1. melt-quenched amorphous InGaZnO4 (quench rate 3 K/ps), O atom (bonded to 1 Ga and 2 Zn; 2.15 Å from the defect) at an O vacancy holding two H (charge +2; as one H on metal and a hydroxyl; the missing O was bonded to 2 In, 1 Ga and 1 Zn; nearest metals Ga at 1.9 Å, Zn at 2.1 Å, In at 2.3 Å, In at 2.5 Å and Zn at 3.3 Å): r2SCAN meta-GGA (remark: such values missed their lab check; a learned potential made the glass) quadrupole coupling C_Q of ¹⁷O 4.87 MHz, field-gradient asymmetry η 0.33
2. amorphous Ga-Zn oxide (Ga:Zn = 1:2), O atom (bonded to 4 Zn; 3.62 Å from the defect) at interstitial H (charge -1; as H on metal; nearest metals Zn at 1.6 Å, Zn at 1.7 Å, Zn at 2.9 Å, Ga at 3.0 Å and Zn at 3.2 Å): LAK on r2SCAN geometries (remark: such values missed their lab check; a learned potential made the glass; usually not the lowest form at this charge) quadrupole coupling C_Q of ¹⁷O 1.30 MHz